Calculated properties

compound, space group, system, method, remark, result
AbBcA BaCcB to AbBcA CbAaC sliding transition in a bilayer of α-In2Se3-type In2S3 with the fourfold sides outward, -, "at -4% biaxial strain, sites lettered from the bottom, anions in capitals", LDA, "not checked against measurements; a layer's own planes slip at some shifts, so it may keep its form only by symmetry; a change to the β form may be easier than sliding", sliding barrier 16.46 meV per unit cell; sliding barrier per area 1.410 meV/Å²
thermal ALD of Ir on Ir(100) using Ir(CH2CHCH2)3 and O2, -, "doses: 10 Pa for 2 s then 100 Pa for 10 s, with 5 s purges", a mean-field microkinetic model on optB88-vdW//rev-vdW-DF2 (worse than guessing on published processes), "this model missed its lab check; the model has no sink for the precursor's carbon, so any that stays limits growth; no growth of Ir, with solid IrO2 favoured; that may be false, as this functional puts deposition too far uphill", net Ir growth per cycle (100 °C) 0.015 atoms/nm²
4H-carborundum, "P63mc, no. 186", "oxygen–nitrogen complex (O(C)–N(C)), on the hexagonal site of C and the hexagonal site of C, net spin 1 μB at charge +2 and 0 μB at charge +1, in a metastable form at charge +1", r2SCAN, the pair isn't bound at some charges; such values missed their lab check, emission width at 0 K (electron capture at charge +2) 0.29 eV
TiN(001)/amorphous ZrO2/TiN(001) with an excess of 5.2 O atoms nm⁻², -, "O atom (bonded to 1 H at 0.98 Å, 1 Ti at 2.18 Å and 2 Zr at 2.32 to 2.50 Å; bonded to the added H; 2.0 Å into the amorphous ZrO2 from the electrode's outer plane) at interstitial H (2.0 Å into the amorphous ZrO2 from the electrode's outer plane) in a stack", r2SCAN ΔSCF, atoms' shifts narrowly missed their lab check; one small model of the interface; the oxide's binding energies are probably too high, "core-level O 1s binding energy (from the Fermi level, calibrated to one measured line) 531.78 eV"
wurtzite zinc(II) oxide, -, "substitutional selenium on the oxygen site, net spin 1 μB at charge +1 and 0 μB at charge 0", DD-r2SCAN, "the carrier changes its orbital on the way; such barriers missed their lab check, and real ones can be far lower", classical capture barrier from the configuration-coordinate curves (electron capture at charge +1) 1.23 eV; Marcus capture barrier (electron capture at charge +1) 1.70 eV; Marcus capture barrier (hole capture at charge 0) 0.00 eV
the gas-phase dissociation GeH3(hmds)⁺ → GeH3⁺ + hmds, -, hmds: bis(trimethylsilyl)amido, ωB97M-V//ωB97X-D3(BJ), not checked against measurements, dissociation energy at 0 K 3.61 eV
HfSiO4, I41/amd, "Ni on Si's site, with the pure elements as reservoirs", HSE06, a hybrid suits this metal reservoir poorly; not checked against measurements, formation energy with Fermi level in mid gap 6.50 eV; most stable charge with Fermi level in mid gap -2 e; formation energy with Fermi level at valence band top (charge +1) 8.39 eV; formation energy with Fermi level at valence band top (charge 0) 8.88 eV; formation energy with Fermi level at valence band top (charge -1) 10.16 eV; formation energy with Fermi level at valence band top (charge -2) 13.74 eV
wurtzite aluminium nitride, -, "lithium–lithium complex (Li(Al)–Li(Al)), charge -1, spin 1/2, about C1 symmetry, nucleus: N with 4 Al at 1.89 to 1.90 Å, 2.83 Å from the atom with the most spin", DD-PBE0 on HSE06 geometries, the ground state is unsure, isotropic ¹⁴N hyperfine coupling a 5.47 MHz; axial ¹⁴N hyperfine coupling b (A∥ = a + 2b) 1.47 MHz; quadrupole coupling eQVzz/h of ¹⁴N 0.16 MHz; net spin on the atom (in its Voronoi cell) 0.026 electrons